DFT results

Fr2LiMnO4 (Cmc21) by r2SCAN+U => hole effective mass along [100] 2.3 m_0, effective hole mass parallel to b 11 m_0
Hg1 I6 Tl2 U1 (P1) by r2SCAN+U shifted to the HSE06 gap => 589 nm refractive index along an indicatrix axis inclined at 36° to b 2.10, n (λ = 589 nm, E at 28° to c) 2.20, 589 nm refractive index along an indicatrix axis inclined at 54° to b 2.21
Co1 Zn1 Zr6 (I4/mmm) by r2SCAN => ⟨V_Bader⟩(Zr) 20.5 Å3, ⟨V_Bader⟩(Co) 20.6 Å3, ⟨V_Bader⟩(Zn) 20.1 Å3
Zn3 Zr2 (P4/mbm) by r2SCAN => lightness in the CIE L*a*b* color space 82, CIE 1976 a* coordinate -5, yellowness (b*) 9, CIELAB chroma C* 10
Cr5NiRh6 (Immm) by r2SCAN => 3d-projected local density of states at the Fermi level per eV per chromium atom 0.70, 3d-projected local density of states at the Fermi level per eV per nickel atom 0.83, 4d-projected local density of states at the Fermi level per eV per rhodium atom 0.63
C14H8N6O2 (P21/c) by r2SCAN+rVV10 => m*_DOS (electrons) 5.3 m_0, NC (300 K) 3e+20 per cm³, energy distance from the lowest conduction band to the next 0.00 eV, mh* 8.4 m_0, valence band DOS mass 12 m_0, effective density of states in the valence band at room temperature 1.1e+21 per cm³
Ag1 Au2 Ca2 (P4/mbm) by r2SCAN => interband imaginary permittivity ε″ at 3 eV 4.7, interband imaginary permittivity ε″ at 5 eV 4.6
Mo1 Sb2 Y6 (P-62m) by r2SCAN+rVV10 => μ_Mo -0.60 μB